First-principles data

With rev-vdW-DF2//r2SCAN+rVV10, we obtain for (cyclopentadienyl)tris(dimethylamido)hafnium adsorbed on a full inhibitor layer of hexafluoroacetylacetone (enol) (bound by Hhfac → C5HO2F6* + ½ H2; 2.0 per nm²) on bare W(110) (1.48 nm² cell) (remark: not checked against measurements) a molecular adsorption energy (negative if bound) of -0.82 eV. With optB88-vdW//r2SCAN+rVV10, we obtain for MoO2Cl2 adsorbed on a full inhibitor layer of phenol (bound by phenol → C6H5O* + H*; 1.7 per nm²), less one molecule per cell, on a-Si3N4 with 4.3 NH2/nm² and 4.3 NH/nm² (cell footprint 1.16 nm²) (remark: not checked against measurements; one patch of a glass that a learned potential made; the slab has a lower form) a molecular adsorption energy (negative if bound) of -1.48 eV. With rev-vdW-DF2//r2SCAN+rVV10, we obtain for MoO2Cl2 adsorbed on a full inhibitor layer of bis(dimethylamino)dimethylsilane (bound by SiMe2(NMe2)2 + H* → SiC4H12N* + C2H7N; 2.1 per nm²), less one molecule per cell, on amorphous SiO2 with 4.1 OH per 100 Å² of surface (cell footprint 1.45 nm²) (remark: not checked against measurements; a better pose may have been missed; one patch of a glass that a learned potential made; the reference layer relaxed to a lower form; the slab has a lower form) a molecular adsorption energy (negative if bound) of -0.56 eV. Calculations on tricarbonyl(2,3-dimethylbutadiene)ruthenium adsorbed on a full inhibitor layer of aniline (bound by aniline → C6H6N* + ½ H2; 1.9 per nm²) on bare Ru(0001) (1.57 nm² cell) with r2SCAN+rVV10 (remark: not checked against measurements; it binds more strongly between the inhibitors) yield a molecular adsorption energy (negative if bound) of -0.89 eV.